Simulation summary

triclinic LiGaGeSeS<sub>3</sub> [P1] by r2SCAN => lowest optical phonon at the zone centre (negative if imaginary) 86.47 cm⁻¹, mean electronic relative permittivity 5.081, long-wavelength refractive index (mean over directions) 2.254
cubic ordered Mg<sub>0.25</sub>Zn<sub>0.75</sub>Se [P-43m] by r2SCAN (remark: doubtful: two programs disagree under PBEsol) => lowest optical phonon at the zone centre (negative if imaginary) 70.93 cm⁻¹
cubic CrMn<sub>2</sub>Ni [Fm-3m], +3.6% equibiaxial strain in (001) by r2SCAN => lowest optical phonon at the zone centre (negative if imaginary) 143.6 cm⁻¹
monoclinic ordered Al<sub>2</sub>S<sub>2</sub>Te<sub>0.5</sub>Se<sub>0.5</sub> [Cm], -4.5% (100) biaxial strain, out-of-plane dimension fixed by HSE06+D3(BJ) => lowest optical phonon at the zone centre (negative if imaginary) 62.24 cm⁻¹